r²SCAN+rVV10 run on NbOBr2 (niobium oxydibromide) in No. 5 finished: rms displacement u_rms of Nb along [100] at T = 298 K = 0.101 Å, rms displacement of Nb along the b axis at 298 K = 0.065 Å, rms displacement of Nb along c at 298 K = 0.087 Å, rms displacement u_rms of O along [100] at T = 298 K = 0.134 Å, rms displacement of O along the b axis at 298 K = 0.068 Å, rms displacement of O along c at 298 K = 0.118 Å
r²SCAN run on YSnF7 in No. 14 finished: rms displacement u_rms of F along [100] at T = 298 K = 0.120 Å, rms displacement of F along the b axis at 298 K = 0.124 Å, rms displacement of F along c at 298 K = 0.119 Å
r²SCAN run on SrHgO2 in No. 166 finished: rms displacement of Sr along c at 298 K = 0.103 Å, rms displacement of Sr perpendicular to c at 298 K = 0.114 Å, rms displacement of Hg along c at 298 K = 0.089 Å, rms displacement of Hg perpendicular to c at 298 K = 0.131 Å, rms displacement of O along c at 298 K = 0.094 Å, rms displacement of O perpendicular to c at 298 K = 0.135 Å
r²SCAN run on AgAsS in No. 62 finished: rms displacement u_rms of S along [100] at T = 298 K = 0.126 Å, rms displacement of S along the b axis at 298 K = 0.157 Å, rms displacement of S along c at 298 K = 0.152 Å
r²SCAN run on matsubaraite (Sr4Ti5Si4O22) in No. 12 finished: rms displacement u_rms of Sr along [100] at T = 298 K = 0.077 Å, rms displacement of Sr along the b axis at 298 K = 0.094 Å, rms displacement of Sr along c at 298 K = 0.082 Å, rms displacement u_rms of Ti along [100] at T = 298 K = 0.080 Å, rms displacement of Ti along the b axis at 298 K = 0.058 Å, rms displacement of Ti along c at 298 K = 0.072 Å
r²SCAN+U run on Mg3MnO2(BO3)2 in C2/m finished: rms displacement u_rms of Mg along [100] at T = 298 K = 0.076 Å, rms displacement of Mg along the b axis at 298 K = 0.070 Å, rms displacement of Mg along c at 298 K = 0.066 Å, rms displacement u_rms of Mn along [100] at T = 298 K = 0.056 Å, rms displacement of Mn along the b axis at 298 K = 0.055 Å, rms displacement of Mn along c at 298 K = 0.051 Å
r²SCAN+rVV10 run on Sr5Si2P6 in Pbam finished: rms displacement u_rms of Sr along [100] at T = 298 K = 0.096 Å, rms displacement of Sr along the b axis at 298 K = 0.096 Å, rms displacement of Sr along c at 298 K = 0.097 Å, rms displacement u_rms of Si along [100] at T = 298 K = 0.083 Å, rms displacement of Si along the b axis at 298 K = 0.084 Å, rms displacement of Si along c at 298 K = 0.087 Å
r²SCAN run on GaAl(PO4)2 in No. 5 finished: rms displacement u_rms of P along [100] at T = 298 K = 0.092 Å, rms displacement of P along the b axis at 298 K = 0.097 Å, rms displacement of P along c at 298 K = 0.095 Å, rms displacement u_rms of O along [100] at T = 298 K = 0.138 Å, rms displacement of O along the b axis at 298 K = 0.138 Å, rms displacement of O along c at 298 K = 0.122 Å
r²SCAN run on Ag4TeSe5 in I4/m finished: rms displacement of Ag along c at 298 K = 0.128 Å, rms displacement of Ag perpendicular to c at 298 K = 0.121 Å, rms displacement of Te along c at 298 K = 0.084 Å, rms displacement of Te perpendicular to c at 298 K = 0.108 Å, rms displacement of Se along c at 298 K = 0.152 Å, rms displacement of Se perpendicular to c at 298 K = 0.136 Å
r²SCAN+rVV10 run on MgHgSn2P4 in No. 82 finished: rms displacement of Mg along c at 298 K = 0.117 Å, rms displacement of Mg perpendicular to c at 298 K = 0.113 Å, rms displacement of Hg along c at 298 K = 0.143 Å, rms displacement of Hg perpendicular to c at 298 K = 0.135 Å, rms displacement of Sn along c at 298 K = 0.096 Å, rms displacement of Sn perpendicular to c at 298 K = 0.099 Å
r²SCAN+rVV10 run on CsHg5Cl11 in No. 12 finished: rms displacement u_rms of Cl along [100] at T = 298 K = 0.180 Å, rms displacement of Cl along the b axis at 298 K = 0.179 Å, rms displacement of Cl along c at 298 K = 0.170 Å
r²SCAN run on Sr5Al9 in No. 166 finished: rms displacement of Sr along c at 298 K = 0.110 Å, rms displacement of Sr perpendicular to c at 298 K = 0.099 Å, rms displacement of Al along c at 298 K = 0.098 Å, rms displacement of Al perpendicular to c at 298 K = 0.100 Å